Computed values

With r2SCAN meta-GGA, we obtain for Os diffusion via vacancies in tungsten carbide (WC) (P-6m2, #187) (replacing carbon, with a carbon-site vacancy as its partner) (remark: this method missed its lab check; an upper bound) an activation energy of diffusion at a fixed vacancy concentration of 2.60 eV.
With RPBE on r2SCAN geometries, we obtain for Ga migration by the vacancy mechanism in NbC (Fm-3m) (on Nb's site, paired with a vacancy of Nb) (remark: the same calculation in r2SCAN missed its lab check; the ideal crystal is unstable in this method) an activation energy of diffusion at a fixed vacancy concentration of 4.13 eV.
Calculations on Sc migration by the vacancy mechanism in Ni2Al3 (P-3m1) (on Al's site, paired with a vacancy of Al) with optB86b-vdW on r2SCAN geometries (remark: the same calculation in r2SCAN missed its lab check; an upper bound) yield an activation energy of diffusion at a fixed vacancy concentration of 0.52 eV.
Calculations on Bi diffusion via vacancies in nickel disilicide (NiSi2) (Fm-3m, #225) (replacing silicon, with a silicon-site vacancy as its partner) with RPBE on r2SCAN geometries (remark: the same calculation in r2SCAN missed its lab check; an upper bound) yield an activation energy of diffusion at a fixed vacancy concentration of 0.58 eV.
With PBEsol on r2SCAN geometries, we obtain for Rh diffusion via vacancies in niobium disilicide (NbSi2) (P6222, #180) (replacing silicon, with a silicon-site vacancy as its partner) (remark: the same calculation in r2SCAN missed its lab check) an activation energy of diffusion at a fixed vacancy concentration of 0.52 eV.
Calculations on Bi diffusion via vacancies in Nb4N3 (I4/mmm, #139) (replacing niobium, with a niobium-site vacancy as its partner) with PBEsol on r2SCAN geometries (remark: the same calculation in r2SCAN missed its lab check) yield an activation energy of diffusion at a fixed vacancy concentration of 2.92 eV.
With r2SCAN meta-GGA, we obtain for Sb migration by the vacancy mechanism in Nb2N (P-31m) (on Nb's site, paired with a vacancy of Nb) (remark: this method missed its lab check) an activation energy of diffusion at a fixed vacancy concentration of 2.61 eV.
With PBEsol on r2SCAN geometries, we obtain for Re migration by the vacancy mechanism in Ta2AlC (P63/mmc) (on Al's site, paired with a vacancy of Al) (remark: the same calculation in r2SCAN missed its lab check) an activation energy of diffusion at a fixed vacancy concentration of 1.32 eV.
Calculations on Mn diffusion via vacancies in Ru2Al3 (I4/mmm, #139) (replacing aluminum, with an aluminum-site vacancy as its partner) with optB86b-vdW on r2SCAN geometries (remark: the same calculation in r2SCAN missed its lab check; an upper bound) yield an activation energy of diffusion at a fixed vacancy concentration of 0.80 eV.
With r2SCAN meta-GGA, we obtain for In diffusion via vacancies in ruthenium monosilicide (RuSi) (Pm-3m, #221) (replacing silicon, with a silicon-site vacancy as its partner) (remark: this method missed its lab check) an activation energy of diffusion at a fixed vacancy concentration of 2.39 eV.
With r2SCAN meta-GGA, we obtain for Cd diffusion via vacancies in dimolybdenum carbide (Mo2C) (Pbcn, #60) (substituting for Mo, with an Mo vacancy partner, cell setting a < c < b) (remark: this method missed its lab check) an activation energy of diffusion at a fixed vacancy concentration of 2.52 eV.
Calculations on Cu diffusion via vacancies in OsAl (Pm-3m, #221) (replacing aluminum, with an aluminum-site vacancy as its partner) with r2SCAN meta-GGA (remark: this method missed its lab check; an upper bound; a lower path may be missing) yield an activation energy of diffusion at a fixed vacancy concentration of 3.24 eV.